Computed values

optB88-vdW//rev-vdW-DF2 predicts that the Ir(acac)(CO)2* → Ir(acac)(CO)* + CO* step on iridium (111) bearing 7.4 O per nm² (1.61 nm² cell, acac: acetylacetonate) (remark: the same calculation in rev-vdW-DF2 missed its lab check on clean surfaces' barriers) has an activation energy from the adsorbed reactant of 0.52 eV.